{"formula": "amorphous GaZnO_x (Ga/Zn = 1/2)", "case": "O atom (neighbours Ga at 1.86 Å (which has 4 O), Zn at 2.02 Å (3 O), Zn at 2.03 Å (5 O), Zn at 2.15 Å (4 O); 2.67 Å from the defect) at an O vacancy (charge 0; the missing O was bonded to 1 Ga and 3 Zn; nearest metals Zn at 1.5 Å, Ga at 1.7 Å, Zn at 2.2 Å, Zn at 2.2 Å and Zn at 3.3 Å), 1 eV smearing, energy calibration from the experimental ZnO peak position", "xc": "LAK with a full core hole on r²SCAN geometries", "remark": "not checked against measurements; a learned potential made the glass", "peak cross-section of the O K-edge absorption (1st of 2 peaks) [Mb]": 1.02, "peak cross-section of the O K-edge absorption (2nd of 2 peaks) [Mb]": 0.81}
{"formula": "homogeneous gas-phase CuI + SiCl3 reaction producing a free copper atom plus SiCl3I", "xc": "ωB97X-D3(BJ)", "Si-I distance (new bond in the second product) [Å]": 2.39, "Si-I Mayer bond order (new bond in the second product)": 1.24, "Hirshfeld charge on the Si in the second product [e]": 0.29}
{"formula": "amorphous GaZnO_x (Ga/Zn = 2/1)", "case": "O atom (neighbours Ga at 1.90 Å (which has 4 O), Ga at 1.91 Å (4 O), Zn at 1.97 Å (4 O), Zn at 2.14 Å (5 O)), sample 6, generated by quenching, no defect introduced, smeared by 1 eV, energy axis anchored to the peak position measured for ZnO", "xc": "r²SCAN with a full core hole", "remark": "not checked against measurements; a learned potential made the glass", "peak cross-section of the O K-edge absorption (1st of 3 peaks) [Mb]": 1.43, "peak cross-section of the O K-edge absorption (2nd of 3 peaks) [Mb]": 0.95, "peak cross-section of the O K-edge absorption (3rd of 3 peaks) [Mb]": 0.37}
{"formula": "ruthenium metal", "sg": "P6_3/mmc, hexagonal", "case": "interstitial O paired with Mn substituting for Ru, 96-site supercell, pair distance 1.80 Å, no shared host neighbors, O coordinated to 3 Ru", "xc": "r2SCAN", "change in the relaxation volume on pairing [Å³]": -1.5, "largest displacement of a host atom [Å]": 0.32, "Bader charge of Mn [e]": 0.81, "shortest Mn-Ru distance [Å]": 2.52, "displacement of Mn off the lattice site [Å]": 0.26, "Bader charge of O [e]": -1.00}